Simulation summary

PBEsol+D3 run on Te₂AsPCl₂ (space group Pm) finished: mixing enthalpy with respect to P3m1 TeAsCl and P3m1 TePCl = 2.525 meV per atom